Simulation summary

Task: estimate the PBEsol at r2SCAN's lattice result for F in an interstitial position next to a Mg dopant on a Ga site in GaN (charge 0, Cs symmetry, local vibrational mode: the highest of 6, mainly a stretch of N-F).
Answer: harmonic wavenumber 760 cm-1

Task: estimate the rev-vdW-DF2 result for the band of the antisymmetric deformation of CH3 bonded to three Mo (the higher in wavenumber of 2 such; one mode per cell) at the reacting site after the step OMe* → O* + CH3* (earlier: OMe is adsorbed alone) on uncovered (110) face of molybdenum (slab model with a cell area of 1.1 nm²) (remark: such values missed their lab check in r2SCAN+rVV10; the product may have lower forms).
Answer: harmonic wavenumber 1357 cm-1

Task: estimate the DFT-PBEsol result for the band of the O-H stretch of hydrogen-bonded OH bonded to two Al (the lower in wavenumber of 2 such; one mode per cell) at the reacting site before the step O-SiMe3* + Al2Me6 → O-Al2Me5* + SiMe4 (earlier: SiMe3(NMe2) binds at O-H and loses NMe2 as HNMe2) on hydroxylated α-Al₂O₃(0001) slab bearing 15.3 bridging OH per square nanometer of surface (slab model with a cell area of 1.4 nm²) (remark: such values missed their lab check in r2SCAN+rVV10).
Answer: harmonic wavenumber 3423 cm-1

Task: estimate the r2SCAN+rVV10 result for the band of the Si-O stretch of OH bonded to Si (2 modes per cell) at the reacting site before the step O-Ru(C5H5)* + H2O → O-Ru(OH)* + CpH (earlier: RuCp2 binds at O-H and loses Cp as CpH) on alpha-cristobalite SiO₂ (101) surface carrying 4.9 × 10¹⁴ single silanols/cm² (slab model with a cell area of 1.6 nm²) (remark: such values missed their lab check in r2SCAN+rVV10).
Answer: harmonic wavenumber (intensity-weighted mean) 921 cm-1 and harmonic wavenumber with D in place of H 926 cm-1

Task: estimate the DFT-r2SCAN result for H in an interstitial position next to substitutional Mg in diamond (C) (charge -1, Cs symmetry, local vibrational mode: the 3rd highest of 4, mostly of atoms other than the defect's H and Mg) (remark: may depend on the cell's size and k-points).
Answer: harmonic wavenumber 1381 cm-1 and harmonic wavenumber (²⁶Mg in place of ²⁴Mg at the defect's Mg) 1376 cm-1

Task: estimate the rev-vdW-DF2 result for the band of the rock of SiH2 bonded to two Ge (one mode per cell) at the reacting site before the step SiH2* → SiH* + H* (bridging neighbouring atoms of two dimers in one row (Ge and Ge)) on otherwise unpassivated Si(001)-2×1 with one Ge surface layer (slab model with a cell area of 2.4 nm²).
Answer: harmonic wavenumber 372 cm-1

Task: estimate the rev-vdW-DF2 result for the band of the bend of OH bonded to two Hf (the higher in wavenumber of 2 such; 3 modes per cell) at the reacting site before the step O-H* + TaCl5 → O-TaCl4* + HCl on HfO₂(1̄11) (monoclinic, hydroxylated, terminal OH 2.3/nm², bridging OH 2.3/nm²) (slab model with a cell area of 1.3 nm²) (remark: such values missed their lab check in r2SCAN+rVV10).
Answer: harmonic wavenumber (intensity-weighted mean) 1073 cm-1

Q: What does rev-vdW-DF2 give for the band of the bend of CH bonded to two C and Ru (mixed with the C-C stretch of CH2 bonded to two C; the 4th highest in wavenumber of 7 such; one mode per cell) at the reacting site after the step Ru(chd)(CO)3 → Ru(chd)(CO)2* + CO (chd = 1,3-cyclohexadiene) on (0001) surface of β-Si₃N₄ bearing 6.0 NH₂ and 6.0 NH per square nanometer (slab model with a cell area of 1.5 nm²) (remark: such values missed their lab check in r2SCAN+rVV10; the product may have lower forms)?
A: The harmonic wavenumber is 1059 cm-1.

Q: What does r2SCAN+rVV10 give for the band of the C-H stretch of CH bonded to two C and two Ta (4 modes per cell) at the reacting site after the step RuCp2 → Ru(C5H5)* + C5H5* on uncovered (110) face of tantalum (slab model with a cell area of 1.2 nm²) (remark: such values missed their lab check in r2SCAN+rVV10; the product may have lower forms)?
A: The harmonic wavenumber (intensity-weighted mean) is 3061 cm-1, the anharmonic wavenumber (Morse estimate) is 2925 cm-1 and the harmonic wavenumber with D in place of H is 2253 cm-1.

Q: What does r2SCAN+rVV10 give for the band of the antisymmetric Rh-O stretch of O bonded to C and three Rh (mixed with the skeletal bend at Rh bonded to O and 9 Rh; the higher in wavenumber of 2 such; one mode per cell) at the reacting site before the step OMe* + H* → MeOH (earlier: MeOH dissociates at a bond to H) on bare Rh(111) (1.0 nm² cell) (remark: such values missed their lab check in r2SCAN+rVV10)?
A: The harmonic wavenumber is 357 cm-1 and the harmonic wavenumber with D in place of H is 342 cm-1.

Task: estimate the DFT-PBEsol result for the band of the torsion of OH bonded to Ga (one mode per cell) at the reacting site after the step O-H* + O-AlMe2* → (O)2AlMe* + CH4 (earlier: AlMe3 monomer binds at O-H and loses Me as CH4) on amorphous InGaZnO4 with 6.9 OH per nm² (1.2 nm² cell) (remark: such values missed their lab check in r2SCAN+rVV10; one small patch, and a learned potential made the glass; another conformer than in r2SCAN+rVV10; the product may have lower forms).
Answer: harmonic wavenumber 628 cm-1

Q: What does RPBE give for O in an interstitial position next to substitutional C in Ge (at the measured lattice, charge 0, Cs symmetry, local vibrational mode: the highest of 5, an asymmetric Ge-O-Ge stretch)?
A: The harmonic wavenumber (64-site cell, one k-point) is 813 cm-1.